DFT results

r²SCAN gives NiSc6Zn5 (space group Cmmm, No. 65) a 3d-projected electron count per Sc site in the occupied bands of 2.1, a Sc 3d-band center vs. E_F (occupied states) of -1.68 eV, a 3d-projected electron count per Ni site in the occupied bands of 8.8, a Ni 3d-band center vs. E_F (occupied states) of -2.06 eV, a 3d-projected electron count per Zn site in the occupied bands of 9.9 and a Zn 3d-band center vs. E_F (occupied states) of -7.29 eV.
r2SCAN+rVV10 predicts that Ba5BiP2 (space group I4/mcm, No. 140) has a density of states at the Fermi energy including spin-orbit interaction of 0.09 per eV per atom.
r²SCAN gives NiPtZn2 (space group Pmmn) a nickel electric field gradient (V_zz) of 0.41 ×10²¹ V/m², an EFG asymmetry (Ni) of 0.89, a Ni quadrupolar coupling magnitude of 1.63 MHz, a highest zero-field quadrupole resonance frequency of the Ni nuclei of 0.914 MHz, a zinc electric field gradient (V_zz) of 0.81 ×10²¹ V/m² and an EFG asymmetry (Zn) of 0.08.
r²SCAN gives Dy5Ni2Sb (space group I4/mcm) an elastic constant C11 of 96.3 GPa, an elastic constant C12 of 58.4 GPa, an elastic constant C13 of 57.1 GPa, an elastic constant C33 of 82.9 GPa, an elastic constant C44 of 36.4 GPa and an elastic constant C66 of 23.7 GPa.
r²SCAN predicts that B2CeNiRu2 (space group Cmmm, No. 65) has a shortest Ni–B distance of 2.08 Å, a shortest Ru–B distance of 2.20 Å and a shortest Ce–B distance of 3.02 Å.
r2SCAN+rVV10 predicts that NdRbSe4 (space group P4/nbm, No. 125) has a d_NN(Se–Se) of 2.40 Å, a shortest Nd–Se distance of 3.06 Å and a shortest Rb–Se distance of 3.53 Å.
r2SCAN shifted to the HSE06 gap gives barite-type ClCsO4 a refractive index n along [100] at λ = 589 nm of 1.56, a n_b(589 nm) of 1.55 and a c-axis refractive index at 589 nm of 1.55. Experiment gives it a refractive index of 1.479 (at 589 nm).
r²SCAN gives V16SiC4 (space group C2/m) a theoretical VBM–CBM gap of 0.00 eV.
r2SCAN+SOC gives AlLi2Se4Tl (space group I-4, No. 82) a valence-band split-off energy of 0.38 eV, a valence-band spin splitting of 0.00 meV, a conduction-band spin splitting of 0.00 meV and a SOC-induced spin-splitting parameter α (conduction band) of 0.08 eV Å.
r²SCAN predicts that HfMo4 (space group C2/m, No. 12) has an average Bader volume of Hf of 14.0 Å^3 and an average Bader volume of Mo of 17.2 Å^3.
r²SCAN gives GdSi2 (space group I41/amd, No. 141) a density of electronic states at ε_F of 0.46 per eV per atom.
r²SCAN predicts that Rh2SiZn (space group Fm-3m, No. 225) has a λ_dip (reflectance) of 570 nm and a reflectance at the dip of 44 %.
r2SCAN+rVV10 gives BiS5SbSr2 (space group Cmc21, No. 36) an average electron effective mass of 0.39 mₑ.
r2SCAN+U gives AlTi2VO6 (space group P1) a compression modulus of 215 GPa.
r²SCAN predicts that La2O2Sn3Y4 (space group I4/mmm, No. 139) has a lanthanum site moment of 0.09 μB and an yttrium site moment of 0.03 μB.
r²SCAN predicts that PaPtRbS3 (space group Cmcm, No. 63) has a r2SCAN gap without SOC of 0.61 eV.